{"compound": "Mo_2 on clean hexagonal La2O3(0001)", "system": "energetically best arrangement flat on the substrate", "method": "r2SCAN+rVV10", "d_min(Mo-Mo) in the cluster [Å]": 2.01, "d_min(O_surf) [Å]": 2.11, "cluster net charge from Bader analysis [e]": 0.33, "Hirshfeld net spin population N↑ − N↓ of the cluster [μB]": 0.0, "cluster–support adhesion energy, E_adh (gas-phase cluster fixed in the adsorbed geometry as reference, positive for binding) [eV]": 2.31}